1. full-Heusler Ni$_2$SnZr: HSE density of states within about 0.2 eV of the Fermi energy 0.361 states/eV per atom, ⟨v$_F$⟩ 5.234 10⁵ m/s
2. Al$_2$RhRu$_2$Ti (Cmmm), uniaxial [010] strain of -1.2%: TM density of states within about 0.2 eV of the Fermi energy 0.394 states/eV per atom
3. WZr$_4$ (I4/m), at the lattice parameters of Ti$_4$W: rev-vdW-DF2 density of states within about 0.2 eV of the Fermi energy 1.101 states/eV per atom
4. MoZn$_2$ (R$\bar{3}$m): r²SCAN+SOC density of states within about 0.2 eV of the Fermi energy 0.499 states/eV per atom, ⟨v$_F$⟩ 5.028 10⁵ m/s
5. AgAlZr (P$\bar{6}$m2), uniaxial [0001] strain of -0.75%: HSE density of states within about 0.2 eV of the Fermi energy 0.461 states/eV per atom, ⟨v$_F$⟩ 4.800 10⁵ m/s, strain energy per atom 0.276 meV/atom, uniaxial stress σ (positive in tension) -0.744 GPa
6. CaYZn (I4mm): WC density of states within about 0.2 eV of the Fermi energy 1.114 states/eV per atom, ⟨v$_F$⟩ 2.178 10⁵ m/s
7. Sc4PSe3 (Pm-3m), -2% biaxial strain in the (111) plane: GGA-PBEsol (remark: doubtful) density of states within about 0.2 eV of the Fermi energy 0.443 states/eV per atom
8. NbPd$_4$ (I4/m), under biaxial strain of -0.5% in the (001) plane: DFT-LDA density of states within about 0.2 eV of the Fermi energy 0.807 states/eV per atom
9. MgYAuGa (F-43m), +1% uniaxial strain along [110]: TM (remark: doubtful) density of states within about 0.2 eV of the Fermi energy 0.335 states/eV per atom, ⟨v$_F$⟩ 8.193 10⁵ m/s
10. Co$_2$Ga$_3$Mn (P4/mmm), under biaxial strain of -2.4% in the (110) plane: r²SCAN density of states within about 0.2 eV of the Fermi energy 0.379 states/eV per atom, spin polarization near the Fermi level -17.95 %, maximum local spin moment 3.149 Bohr magnetons, strain energy per atom 12.53 meV/atom, ⟨σ$_∥$⟩ (tension positive) -7.094 GPa
11. V$_3$W$_2$ (I4/mmm): r²SCAN-L density of states within about 0.2 eV of the Fermi energy 1.092 states/eV per atom
12. Cd$_6$NSi$_2$ (Fm$\bar{3}$m): DFT-LDA density of states within about 0.2 eV of the Fermi energy 0.372 states/eV per atom
13. Mg3Sc4Ru (P4/mmm): r²SCAN density of states within about 0.2 eV of the Fermi energy 0.630 states/eV per atom
14. 1T-MoTe2 (P-3m1): rVV10 density of states within about 0.2 eV of the Fermi energy 0.471 states/eV per atom, ⟨v$_F$⟩ 3.205 10⁵ m/s
15. LuMo$_5$ (P4/mmm), uniaxial [100] strain of +1%: optB88-vdW density of states within about 0.2 eV of the Fermi energy 0.789 states/eV per atom, strain energy per atom 1.340 meV/atom, uniaxial stress σ (positive in tension) 2.682 GPa
16. Au$_2$Mg$_3$Pt (P4/mmm): r²SCAN+SOC density of states within about 0.2 eV of the Fermi energy 0.289 states/eV per atom